| formula | symmetry | method | electrons per atom (filled shells, Rb 4p) | band centre from the valence band top (filled shells, Rb 4p) [eV] | electrons per atom (filled shells, Au 5d) | band centre from the valence band top (filled shells, Au 5d) [eV] | electrons per atom (filled shells, As 4s) | band centre from the valence band top (filled shells, As 4s) [eV] |
|---|---|---|---|---|---|---|---|---|
| Rb3Au3As2 | R-3m | r2SCAN+rVV10 | 6.0 | -11.79 | 9.7 | -3.55 | 1.7 | -10.06 |